First-principles data

| crystal | space group | method | remark | formation energy per atom [eV atom⁻¹] |
|---|---|---|---|---|
| orthorhombic ZrTaSi2 | Pmm2, no. 25 | DFT (LDA) | doubtful: it includes the strain energy of another functional's geometry | -0.4 |